Calculated properties

Compound & Symmetry & measured & Functional & Remark & E_f [eV atom⁻¹] \\
\hline
Rb2TiBrCl5 & No. 107 & - & PET-OMat-S+D3(BJ) (machine-learned potential) & - & -2.05 \\
Sc4Pd2NiZn & R-3m & - & optPBE-vdW & doubtful: it includes the strain energy of another functional's geometry & -0.68 \\
YGe & No. 141 & - & r²SCAN+rVV10 & doubtful: it includes the strain energy of another functional's geometry & -0.99 \\
WRh5 & No. 38 & - & PBEsol & - & -0.15 \\
La4RuIr & No. 65 & - & MACE-MPA-0 (machine-learned potential) & - & -0.44 \\
Hf2TaIr5 & No. 55 & - & LDA & doubtful: it includes the strain energy of another functional's geometry & -0.82 \\
CuTiGe & P63mc & - & HSE06 & doubtful: it includes the strain energy of another functional's geometry & -0.43 \\
LaRhGa4Ge2 & P4/mmm & - & LDA & - & -0.55 \\
AgCu2Al & No. 59 & - & vdW-DF-C09 & - & -0.10 \\
ScCuAg4 & R3m & - & MS-PBEl & doubtful: it includes the strain energy of another functional's geometry & -0.12 \\
SrY2Ni4Ga2 & No. 12 & - & PBEsol & - & -0.48 \\
CsTlZn2Sb2 & No. 164 & - & vdW-DF3-opt1 & doubtful: it includes the strain energy of another functional's geometry & -0.20 \\
Sr4Ca2SnGeTe8 & No. 12 & - & PET-OMat-S (machine-learned potential) & - & -1.30 \\
Hf4NbVGe4 & No. 83 & - & optB88-vdW & doubtful: it includes the strain energy of another functional's geometry & -0.54 \\
Hf3Co2Zn3 & P-62m & - & r2SCAN & - & -0.27 \\
InRhO3 & Pnma & - & PBEsol & - & -1.15 \\
cadmium iodide & No. 164 & CdI2 (hexagonal): formation enthalpy -203.3 kJ/mol (298 K) & r²SCAN+D3(BJ) & - & -0.96 \\
FeNiRh4S8 & No. 216 & - & optB88-vdW & - & -0.67 \\
AgPSe & No. 62 & - & r2SCAN & - & -0.08 \\
thiospinel FeRh2S4 & - & - & MS2 & doubtful: it includes the strain energy of another functional's geometry & -0.37 \\
Pd5Zn2Al & No. 139 & - & r2SCAN & - & -0.62 \\
Ag4SiGeTe6 & No. 8 & - & SCAN & doubtful: it includes the strain energy of another functional's geometry & -0.05 \\
Ba2F5 & No. 72 & - & PBEsol & - & -3.31 \\
Hf3Ga3AlTl5 & No. 22 & - & PBEsol & - & -0.06 \\